First-principles data

compound, space group, system, functional, remark, ΔBE(Cd 3d) vs. defect-free bulk [eV]
zinc-blende CdTe, "F-43m, No. 216", "P_Te, charge -1, atom: Cd with 1 P at 2.51 Å and 3 Te at 2.90 Å, 2.5 Å from the defect", HSE06 ΔSCF on r2SCAN geometries, "such values missed their lab check, which had only other elements", -0.57